Task: estimate the PBEsol result for LaGa2 (#191).
Answer: in-plane ρ0 × λ (⊥ c) 15.52 10⁻¹⁶ Ω m² and out-of-plane (c-axis) ρλ product 20.44 10⁻¹⁶ Ω m²